Computed values

Crystal	System	Method	Remark	out-of-plane IR intensity per cell [km/mol]
alpha-cristobalite SiO<sub>2</sub> (101) surface carrying 4.9 × 10¹⁴ single silanols/cm²	band of the O-C stretch of CH3 bonded to O (the lower in wavenumber of 2 such; one mode per cell) at the reacting site after the step O-Hf(OMe)3* + H2O → O-Hf(OH)(OMe)2* + MeOH (earlier: Hf(OMe)4 monomer binds at O-H and loses OMe as MeOH), cell area 1.6 nm²	DFT-PBEsol	not checked against measurements; the product may have lower forms	11